Compound	Case	Theory	Remark	Smallest bond length between Si of the adsorbate and Ir of the surface [Å]	Smallest bond length between H of the adsorbate and Ir of the surface [Å]	d$_{max}$(Si-H) within the adsorbate [Å]
adsorbed SiH$_{3}$ on Ir(211) with preadsorbed F at 12.8 atoms/nm²	in-plane cell area 1.09 nm²	rev-vdW-DF2	the layer rearranges into a higher form than its reference, and a lower one may exist; a pose with a barely broken bond is lower; an adsorbed state may be short-lived	2.30	1.66	1.83